Formula; Space group; System; Theory; Remark; Result
intermetallic SrY₂Al₉; R3̄m; -; SevenNet-l3i5 (machine-learned potential); -; bulk modulus 65 GPa
intermetallic PtNiAl₂; Fm3̄m; -; GAM; without LO-TO splitting; highest zone-center phonon frequency 330 cm⁻¹
CsSnGaF₆ (cesium tin gallium fluoride); P1; -2.4% uniaxial strain along [001]; HSE06 hybrid DFT; -; volume 18.9 Å³ per atom
Sn4SeS5; Pm; -; HSE06 hybrid DFT; doubtful: it includes the strain energy of another functional's geometry; energy of mixing from Sn2Se3 and Sn2S3 in the R-3m structure -2.293 meV/atom
Hf₂AlN MAX phase; -; -; HSE06 hybrid DFT; -; computed band gap 0.00 eV
BaCuBSe₃; C2/m; -; DFT (PBEsol); -; formation energy -0.71 eV per atom
Al₂S₂IBr; Cm; +1.2% shear strain between [010] and [100]; rev-vdW-DF2; -; computed band gap 1.69 eV
ZnCd₅S₄Te₂; P1; -; DFT-LDA; -; computed band gap 0.32 eV